Computed values

- alpha-aluminium oxide, Zn-Zr pair (Zn_Al–Zr_Al), in its lowest form at each charge: HSE06 hybrid DFT (remark: the supercell may bias an open shell's anisotropy; not checked against measurements) strain derivative of the defect formation energy, dE_f/dε, for biaxial tension in the (001) plane, q = +1, EF at the VBM -363 meV/%, minimum ∂E_form/∂ε over orientations, uniaxial tension along [100] with lateral relaxation, charge state +1, Fermi level at Ev -144 meV/%, max. dE_f/dε over orientations (uniaxial stress ∥ [100], tensile ε > 0, q = +1, EF = E_VBM) -118 meV/%